Calculated properties

According to HSE06, YInSTe (R3m) (remark: doubtful) has an effective mass of electrons of 0.99 m0. At the vdW-DF level, Mg₆S₅Te (No. 8) shows an effective mass of electrons of 0.26 m0. According to r2SCAN, Pb2Sn2SeTe3 (R-3m) (remark: doubtful) has an effective mass of electrons of 0.13 m0. According to PBEsol, KGaH₂ (No. 63) has an effective mass of electrons of 0.13 m0. At the r2SCAN+D3(BJ) level, BaCuAuF₆ (No. 5) (remark: doubtful) shows an effective mass of electrons of 3.04 m0. At the r2SCAN level, Pb₂SnS₂Se (No. 156) (remark: doubtful) shows an effective mass of electrons of 0.13 m0. At the vdW-DF3-opt2 level, Sc₃Br₂ClI₆ (No. 8) shows an effective mass of electrons of 3.08 m0. According to LDA, ordered K₁.₅Na₀.₅HOCl (No. 6) has an effective mass of electrons of 0.43 m0. At the r2SCAN level, kesterite copper cadmium germanium sulfide shows an effective mass of electrons of 0.14 m0. According to GLLB-SC, SrPdF₆ (No. 148) (remark: doubtful) has an effective mass of electrons of 4.87 m0. At the HISS level, CaInGeH (No. 156) shows an effective mass of electrons of 0.28 m0. According to PBEsol, AgZnSbO₄ (No. 82) (remark: doubtful: the gap is so narrow that the bands may be inverted) has an effective mass of electrons of 0.24 m0. According to r2SCAN, Sr₃In₂As₄ (No. 12) has an effective mass of electrons of 0.34 m0. According to r2SCAN+D3(BJ), ordered GaI₁.₅Br₀.₅ (No. 5) (remark: doubtful: it relaxed to a cell whose proportions differ from the given one's by over 8%) has an effective mass of electrons of 0.38 m0. At the r2SCAN level, Li₃BiS₄ (No. 121) shows an effective mass of electrons of 0.77 m0. At the r2SCAN+SOC level, ordered AgInS₁.₅Se₀.₅ (No. 5) shows an effective mass of electrons of 0.11 m0.